First-principles data

LAK on r2SCAN geometries predicts that a Zn atom (neighbours O at 1.95, 1.96 and 1.97 Å; nearest metal Zn at 2.69 Å; 1.88 Å from the defect) with the most spin in its sphere at an O vacancy (charge +1; the missing O was bonded to 3 In and 1 Zn; nearest metals Zn at 1.9 Å, In at 2.1 Å, In at 2.2 Å, In at 2.8 Å and Zn at 3.0 Å) in amorphous In-Ga-Zn oxide (In:Ga:Zn = 5:1:3) (remark: a learned potential made the glass; it may ionize in a larger cell; this form is never the stable one in HSE06) has a l = 0 component of the spin population in the atom's PAW augmentation sphere of 0.060 electrons, a p contribution to the atom's net spin in its projector augmented-wave (PAW) sphere of 0.051 electrons and a d-orbital spin population in the atom's PAW sphere of 0.002 electrons.
RPBE gives Ti at the Al position (TiAl) in cubic ScAl3 (Pm-3m, #221) (remark: not checked against measurements; it's magnetic in only some functionals) an E_f − E_f,min for Ti sites, Al-rich limit bounded by zero native defect formation energy of 2.49 eV, an E_f − E_f,min for Ti sites, Sc-rich limit bounded by zero native defect formation energy of 0.00 eV and a ΔEf relative to the most stable Ti site (midpoint chemical potentials) of 1.00 eV.
r²SCAN predicts that an O atom (bonded to 1 In and 3 Ga at 1.85 to 2.17 Å) in InGaZnO4 in the amorphous state (defect-free, quenched sample 5) (remark: such values missed their lab check; a learned potential made the glass; the sign means little, as η is near 1) has a nuclear quadrupole coupling constant C_Q of ¹⁷O of -2.92 MHz and an asymmetry parameter η of the electric field gradient tensor of 0.99.
HSE06 predicts that Cl at the Se position (ClSe) in triclinic Ge4Se3S (P-1, #2) (an ordered alloy, on the 2i site with 3 Ge neighbours at a mean 2.56 Å) has a minimum Cl–Ge interatomic distance in charge state +1 of 2.50 Å, a distance of the Cl atom from the lattice site, charge +1 of 0.21 Å, a minimum Cl–Ge interatomic distance in charge state -1 of 2.37 Å and a distance of the Cl atom from the lattice site, charge -1 of 0.25 Å.